Compound	Space group	Theory	Heat of formation [eV atom⁻¹]
Ga2TeSe2	Cc	r²SCAN+rVV10	-0.6
GaMgAgSe3	#8	DFT (r2SCAN)	-0.8